{"formula": "the gas-phase dissociation Ir(NH3) → Ir + NH3", "xc": "CCSD(T)//ωB97X-D3(BJ)", "remark": "not checked against measurements", "ΔE_diss(0 K) [eV]": 1.05}
{"formula": "splitting of a free OsOF3 molecule into neutral OsOF2 and F fragments", "xc": "ωB97M-V//ωB97X-D3(BJ)", "remark": "not checked against measurements", "ΔE_diss(0 K) [eV]": 3.48}
{"formula": "gas-phase dissociation AlMe(OSiMe3) → Al(OSiMe3) + CH3", "xc": "PBE0-D3(BJ)//ωB97X-D3(BJ)", "remark": "not checked against measurements", "ΔE_diss(0 K) [eV]": 1.47}
{"formula": "the gas-phase dissociation Mo(CO)3(CNMe) → Mo(CO)3 + CNMe", "case": "CNMe: methyl isocyanide", "xc": "ωB97M-V//ωB97X-D3(BJ)", "remark": "not checked against measurements", "ΔE_diss(0 K) [eV]": 1.66}
{"formula": "the gas-phase dissociation GaF3(thf) → GaF2(thf) + F", "case": "thf: tetrahydrofuran", "xc": "ωB97M-V//ωB97X-D3(BJ)", "remark": "not checked against measurements", "ΔE_diss(0 K) [eV]": 5.55}
{"formula": "the gas-phase dissociation C2F3 → CF2 + CF", "case": "parent molecule: trifluorovinyl radical", "xc": "CCSD(T)//ωB97X-D3(BJ)", "remark": "not checked against measurements", "ΔE_diss(0 K) [eV]": 2.69}
{"formula": "splitting of a free NbO2Cl molecule into neutral NbO2 and Cl fragments", "xc": "PBE0-D3(BJ)//ωB97X-D3(BJ)", "remark": "not checked against measurements", "ΔE_diss(0 K) [eV]": 4.66}
{"formula": "gas-phase fragmentation of Hf(NH2) into atomic hafnium and NH2", "xc": "r2SCAN-D4//ωB97X-D3(BJ)", "remark": "not checked against measurements; an atom's spin-orbit lowering may be too small", "ΔE_diss(0 K) [eV]": 4.35}
{"formula": "reaction AsH(NH2)(g) → AsH(g) + NH2(g)", "xc": "CCSD(T)//ωB97X-D3(BJ)", "remark": "not checked against measurements", "ΔE_diss(0 K) [eV]": 2.68}
{"formula": "gas-phase dissociation Si(CH2SiMe3)Cl3 → Si(CH2SiMe3)Cl2 + Cl", "xc": "B2GP-PLYP-D3(BJ)//ωB97X-D3(BJ)", "remark": "not checked against measurements", "ΔE_diss(0 K) [eV]": 4.71}
{"formula": "splitting of a free CHF2CF2CHF2 molecule into neutral CHF2CFCHF2 and F fragments", "case": "parent molecule: 1,1,2,2,3,3-hexafluoropropane", "xc": "B2GP-PLYP-D3(BJ)//ωB97X-D3(BJ)", "remark": "not checked against measurements", "ΔE_diss(0 K) [eV]": 4.92}
{"formula": "gas-phase dissociation SiMe3(NEt2) → SiMe2(NEt2) + CH3", "xc": "CCSD(T)//ωB97X-D3(BJ)", "remark": "not checked against measurements", "ΔE_diss(0 K) [eV]": 3.86}
{"formula": "gas-phase dissociation n-C4H10 → nPr + CH3", "case": "parent molecule: butane", "xc": "CCSD(T)//ωB97X-D3(BJ)", "remark": "not checked against measurements", "ΔE_diss(0 K) [eV]": 3.75}
{"formula": "gas-phase dissociation Ta(tBu)F4 → TaF4 + tBu", "xc": "r2SCAN-D4//ωB97X-D3(BJ)", "remark": "not checked against measurements", "ΔE_diss(0 K) [eV]": 2.47}
{"formula": "splitting of a free OsI4 molecule into neutral OsI3 and I fragments", "xc": "ωB97M-V//ωB97X-D3(BJ)", "remark": "not checked against measurements", "ΔE_diss(0 K) [eV]": 1.90}
{"formula": "gas-phase dissociation ZnMe(SH) → ZnMe + SH", "xc": "r2SCAN-D4//ωB97X-D3(BJ)", "remark": "not checked against measurements", "ΔE_diss(0 K) [eV]": 3.64}
{"formula": "gas-phase dissociation Mo(tBu)F5 → Mo(tBu)F4 + F", "xc": "PBE0-D3(BJ)//ωB97X-D3(BJ)", "remark": "not checked against measurements", "ΔE_diss(0 K) [eV]": 3.23}
{"formula": "gas-phase dissociation Ge(dmamp)2 → Ge(dmamp) + dmamp", "case": "dmamp: 1-dimethylamino-2-methyl-2-propoxo", "xc": "B2GP-PLYP-D3(BJ)//ωB97X-D3(BJ)", "remark": "not checked against measurements", "ΔE_diss(0 K) [eV]": 4.30}
{"formula": "splitting of a free LaI3 molecule into neutral LaI2 and I fragments", "xc": "B2GP-PLYP-D3(BJ)//ωB97X-D3(BJ)", "remark": "not checked against measurements", "ΔE_diss(0 K) [eV]": 3.86}
{"formula": "reaction SiF2(SH)(g) → SiF2(g) + SH(g)", "xc": "PBE0-D3(BJ)//ωB97X-D3(BJ)", "remark": "not checked against measurements", "ΔE_diss(0 K) [eV]": 1.96}
{"formula": "gas-phase dissociation HfCpH2 → HfCpH + H", "xc": "ωB97M-V//ωB97X-D3(BJ)", "remark": "not checked against measurements; a ground state's spin is unsure; spin-contaminated; a structure keeps a stray imaginary mode", "ΔE_diss(0 K) [eV]": 3.11}
{"formula": "gas-phase dissociation ZnMe(NHtBu) → Zn(NHtBu) + CH3", "xc": "ωB97M-V//ωB97X-D3(BJ)", "remark": "not checked against measurements", "ΔE_diss(0 K) [eV]": 3.29}
{"formula": "the gas-phase dissociation HfCl(NH3) → HfCl + NH3", "xc": "CCSD(T)//ωB97X-D3(BJ)", "remark": "not checked against measurements", "ΔE_diss(0 K) [eV]": 1.05}
{"formula": "splitting of a free OsO3F molecule into neutral OsO2F and O fragments", "xc": "PBE0-D3(BJ)//ωB97X-D3(BJ)", "remark": "not checked against measurements", "ΔE_diss(0 K) [eV]": 3.83}